Computed values

the gas-phase reaction TiCl3(hmds) → TiCl3 + hmds (hmds: bis(trimethylsilyl)amido) was studied in PBE0-D3(BJ) (remark: not checked against measurements), where its bond dissociation enthalpy at 298 K equals 355.3 kJ/mol and its reaction entropy at 298 K and 1 bar equals 216 J/(mol K).

the gas-phase reaction SnMe3(NEtMe) → SnMe3 + NEtMe was studied in ωB97M(2)//PBE0-D3(BJ) (remark: not checked against measurements), where its bond dissociation enthalpy at 298 K equals 272.5 kJ/mol.

the gas-phase reaction SnMe3(OPh) → SnMe3 + OPh was studied in r2SCAN-D4//PBE0-D3(BJ) (remark: not checked against measurements), where its bond dissociation enthalpy at 298 K equals 269.3 kJ/mol.

the gas-phase reaction CoCp(CO)(py) → CoCp(py) + CO (py: pyridine) was studied in PBE0-D3(BJ) (remark: this method missed its lab check; a ground state's spin is unsure), where its bond dissociation enthalpy at 298 K equals 118.1 kJ/mol and its reaction entropy at 298 K and 1 bar equals 138 J/(mol K).

Within r2SCAN-D4//PBE0-D3(BJ), the gas-phase reaction Y(dmae)3 → Y(dmae)2 + dmae (dmae: 2-dimethylaminoethoxo) (remark: not checked against measurements; the functionals disagree widely) is found to have a bond dissociation enthalpy at 298 K of 486.5 kJ/mol.

Within r2SCAN-D4//PBE0-D3(BJ), the gas-phase reaction GeHMe3 → GeHMe2 + Me is found to have a bond dissociation enthalpy at 298 K of 309.2 kJ/mol.

Within r2SCAN-D4//PBE0-D3(BJ), the gas-phase reaction ZrCl3(NCO) → ZrCl3 + NCO (remark: not checked against measurements) is found to have a bond dissociation enthalpy at 298 K of 481.0 kJ/mol.

the gas-phase reaction SiCl2(NH2Me) → SiCl2 + MeNH2 was studied in CCSD(T)//PBE0-D3(BJ) (remark: not checked against measurements), where its bond dissociation enthalpy at 298 K equals 106.5 kJ/mol.